formula	space group	theory	ρ [g/cm³]	decomposition energy ΔE_d (compound minus competing phases) [meV per atom]	atomization energy per atom [eV atom⁻¹]
orthorhombic Ga₆LiSi	Cmce, #64	r2SCAN+rVV10	4.66	23	3.18